Computed values

ScAuAl [P-62c], (11-22)-oriented surface, another cut / r2SCAN / surface formation energy 1.5 J/m^2
Si31P [I-43m], (211)-oriented surface / r2SCAN / surface formation energy 1.5 J/m^2
Lu2Ir2Ga [Immm], (112)-oriented surface / r2SCAN / surface formation energy 1.4 J/m^2
Sc2Au [Pnma], (112)-oriented surface / LDA / surface formation energy 1.6 J/m^2